Computed values

Si8Sb59Te28Se5 glass (at.%) by r2SCAN+rVV10 (remark: a learned potential made the glass; this method failed its lab check; its conductivities tend to be low) -> Allen-Feldman thermal conductivity (100 K) 0.138 W/(m K), Allen-Feldman thermal conductivity (150 K) 0.143 W/(m K), Allen-Feldman thermal conductivity (200 K) 0.145 W/(m K), Allen-Feldman thermal conductivity (250 K) 0.146 W/(m K), Allen-Feldman thermal conductivity (400 K) 0.147 W/(m K), Allen-Feldman thermal conductivity (500 K) 0.147 W/(m K)